Simulation summary

Y₂ZnMnO₆ [C2/m], neutral oxygen interstitial (Oᵢ), 40-atom cell, from the pure elements; DFT (r2SCAN); formation energy: 3.1 eV